Cs2RbAmF6 (R-3m)
functional: r²SCAN shifted to the HSE06 gap
refractive index at 589 nm (E ⊥ c): 1.45
refractive index along the c axis at 589 nm: 1.44

KYSe2 (R-3m)
functional: r²SCAN + spin-orbit coupling
VB spin splitting: 0.00 meV
linear spin-splitting coefficient for holes: 0.00 eV Å
SOC-induced conduction-band spin splitting: 0.00 meV
conduction-band spin-splitting coefficient α: 0.00 eV Å

LaY2Sn (P4/mmm)
functional: r²SCAN
magnetisation μ0M: 0.15 T
spin polarization of the density of states at the Fermi level: -5 %

Zr4AuC2P (P-6m2)
functional: r²SCAN
volume-normalized absorption cross section of a small nanosphere in water (400–700 nm): 14 μm²/μm³
volume-normalized absorption cross section of a small nanosphere in water (700–1350 nm): 6.5 μm²/μm³